ordered Sn₀.₂₅Si₀.₇₅ in P3m1, Al at the Sn position (site 2 of 2), 1 in every 8 substituted
functional: BLYP
remark: doubtful: it includes the strain energy of another functional's geometry
substitutional energy: -0.72 eV

Cl4 H1 Na5 in I4/mmm
functional: r²SCAN
hole conductivity effective mass (directional harmonic mean): 2.973 m₀

Ag2Ga2STe3 in C2
functional: r²SCAN
atomic volume: 28.1 Å³ per atom

intermetallic Ca₂MgAg₃ in P3̄m1
functional: PET-OMAD-S (machine-learned potential)
isotropic shear modulus μ (Hill approximation): 13.82 GPa
VRH Young's modulus: 37.63 GPa
C11: 67.25 GPa
C12: 38.42 GPa
C13: 29.21 GPa
C33: 78.84 GPa